| Crystal | Case | Theory | Remark | IR intensity per cell from the dynamic dipole normal to the surface [km/mol] |
|---|---|---|---|---|
| otherwise H-covered Si(110) | band of the rock of CH3 bonded to Si (mixed with the wag of SiH2 bonded to C and Si; the higher in wavenumber of 2 such; 2 modes per cell) at the reacting site before the step SiH2CH3* → SiH* + CH4(g) (at two bonded surface atoms (Si-SiH2CH3 and Si-H)), 1.3 nm² cell | GGA-PBEsol | not checked against measurements | 91 |